Computed values

At the r2SCAN meta-GGA level, TiMnIrSn in No. 216 shows a frequency of the highest phonon mode of 252 cm⁻¹, a phonon band center of 153 cm⁻¹, a Debye temperature from the mean lattice vibrational frequency of 293 K, a widest phononic band gap of 0 cm⁻¹, an energy of zero-point lattice vibrations of 28.4 meV/atom and a cV(298 K) of 0.229 J/g·K. According to HSE06 + SOC, electrons in Ba2SrUO6 in P21/c (remark: The electrons are so heavy that they may hop rather than move in bands, which the calculation assumes) has a Seebeck coefficient at 300 K and a carrier concentration of 1e+18 cm⁻³ of -788 uV/K, a Seebeck coefficient at 300 K and a carrier concentration of 1e+19 cm⁻³ of -589 uV/K, a Seebeck coefficient at 300 K and a carrier concentration of 1e+20 cm⁻³ of -391 uV/K and a Seebeck coefficient at 300 K and a carrier concentration of 1e+21 cm⁻³ of -189 uV/K.